Calculated properties

r2SCAN meta-GGA predicts that the point defect Os(Cd) in cadmium telluride (CdTe) (M_tot = 2 μ_B at q = 0, M_tot = 3 μ_B at q = -1) (remark: the spin is unsure; from an extrapolated curve; such barriers missed their lab check, and real ones can be far lower) has a classical hole-capture energy barrier from the crossing of the configuration-coordinate curves, initial charge -1 of 1.33 eV.
ωB97X-D3(BJ) gives the gas-phase abstraction TaH3Cp2 + Cl → TaH2Cp2 + HCl a Hirshfeld partial charge on the Ta atom of the first product of 0.26 e, a d(Cl–H) of the new bond in the second product of 1.28 Å, a Cl–H Mayer bond order in the second product (new bond) of 0.99 and a Hirshfeld charge at the Cl center of the second product of -0.13 e.
harmonic transition-state theory on RPBE//rev-vdW-DF2 predicts that the surface reaction SiH₄* → SiH₃* + H* on silicon-terminated CoSi₂(111) precovered with 3.4 acac/nm² (1.49 nm² cell, acac: acetylacetonate) (remark: the layer has a lower arrangement that the search missed; the surface itself rearranges; counts from the reactant's rearranged layer; the top may be too high, as its layer is in a higher form than the reactant's) has a log₁₀ of the reaction probability per gas-surface collision at 300 °C, without blocking by the layer of -21.0.
PBE0-D3(BJ)/SMD//B3LYP-D4 gives the aqueous cleavage of the Si-O bond of Si(OH)3-OSi(OH)3 (a cluster model of SiO2) by HF (no further explicit waters, etchant at 1 mol/L, associative path) (remark: this method missed its lab check) a free energy of the pre-reaction complex with respect to the isolated reactants at 25 °C of -0.4 kJ/mol, a Gibbs free energy of the first transition state (Si-F bond formation and H transfer) relative to the separated reactants at 25 °C of 93.4 kJ/mol, a Gibbs free energy change for forming the intermediate adduct from the separated reactants at 25 °C of 7.2 kJ/mol, a ΔG(TS2, Si–O cleavage + H transfer) vs. separated reactants at 25 °C of 93.1 kJ/mol and a Gibbs energy ΔG of the post-reactive complex relative to the reactants at infinite separation (25 °C) of -9.3 kJ/mol.
r²SCAN+rVV10 gives the reaction H2O(g) + H* → OH* + H2(g) (exchange with a surface group; the molecule's H atom bonds to the surface group's H atom, and the rest of the molecule stays on the surface) at a surface In atom on H-terminated InN(0001) (three out of four top-layer atoms carry H, 1.30 nm² simulation cell) a d(H–H) at the TS (bond formed) of 0.82 Å, a TS bond length of the O–H bond that is cleaved of 1.66 Å, a TS bond length of the In–H bond that is cleaved of 2.13 Å and a lower limit of the transition-state imaginary frequency of 241 1/cm.
ωB97M-V//ωB97X-D3(BJ) gives the reactant complex of the gas-phase protolysis MoO2Cl2 + CH3SH → MoO2(CH3S)Cl + HCl (singlet) (remark: not checked against measurements) an enthalpy relative to the separated reactants at 298 K of -30.7 kJ/mol.
harmonic transition-state theory on RPBE//rev-vdW-DF2 predicts that CH₃CCHC(CH₃)O* → CH₃CCHCCH₃* + O*, Al/Cu-terminated θ-CuAl₂(101) (remark: the surface itself rearranges) has a log₁₀ of the forward rate constant kf (s⁻¹) at 200 °C of 11.4, a log₁₀ of the forward rate constant kf (s⁻¹) at 300 °C of 11.9, a log₁₀ of the forward rate constant kf (s⁻¹) at 400 °C of 12.2 and a log10 kb (s⁻¹ per site, unit coverages) at 300 °C of 1.3.
ωB97M-V/SMD//B3LYP-D4 predicts that the aqueous cleavage of the Si-H bond of SiH2(CH3)-H (a cluster model of hydrogen-rich SiC or SiCO) by HF (microsolvated by 3 additional H2O, c(etchant) = 1 mol/L, direct path without an adduct) (remark: this method missed its lab check) has a free energy of the pre-reaction complex with respect to the isolated reactants at 25 °C of 25.5 kJ/mol, a Gibbs free energy of activation for Si–F bond formation, Si–H bond cleavage and 4 H transfers at 25 °C relative to the separated reactants of 97.6 kJ/mol and a Gibbs energy ΔG of the post-reactive complex relative to the reactants at infinite separation (25 °C) of -57.6 kJ/mol.
r²SCAN+rVV10 gives the reaction Na-O + H2 → Na-H + H-O of one molecule with one Na-O bond in amorphous Na2Si2O5 (at one 2.24 Å bond picked as typical, with the attacked Na bonded to 5 O, and the leaving O to 1 Si and 3 Na at angles of 86°, 116° and 120° to the bond) (remark: a learned potential made the glass; the attacked bond doesn't fully break) a calculated gamma-point energy gap of the simulation cell at the TS geometry of 4.12 eV and a calculated zone-centre energy gap of the cell at the product geometry of 3.31 eV.
optB88-vdW//rev-vdW-DF2 gives HfSi(s) formation via HfCl₄(g) + 3 SiH₃N(CH₃)₂(g) → HfSi(s) + 3 HN(CH₃)₂(g) + 2 SiCl₂(g) + 3 H₂(g) (remark: this method missed its lab check, putting depositions too far uphill) an electronic energy of reaction of 4.60 eV, a ΔG_rxn (200 °C, each gas at 1 bar) of 2.22 eV, a ΔG_rxn (300 °C, each gas at 1 bar) of 1.72 eV and a ΔG_rxn (400 °C, each gas at 1 bar) of 1.23 eV.
LAK with a full core hole on r²SCAN geometries gives an O atom (of a hydroxyl; neighbours In at 2.13 Å (which has 6 O), In at 2.29 Å (5 O), In at 2.36 Å (6 O); H at 0.968 Å; 0.97 Å from the defect) at interstitial H (charge +1; as a hydroxyl; nearest metals In at 2.5 Å, In at 2.6 Å, In at 2.7 Å, In at 2.8 Å and In at 3.2 Å) in amorphous oxide of In and Zn in the atomic ratio 5:1 (1 eV smearing, energy calibration from the experimental ZnO peak position) (remark: not checked against measurements; a learned potential made the glass) an absolute height of the 1st of 2 peaks in the oxygen K-edge absorption spectrum of 1.32 Mb and an oxygen K-edge photoabsorption cross section at peak 2 of 2 of 0.94 Mb.
rev-vdW-DF2 predicts that substitutional Os on the Pt site in freestanding 1T-PtS₂ monolayer has a lowest-energy charge state for a mid-gap Fermi level of 0.00 e.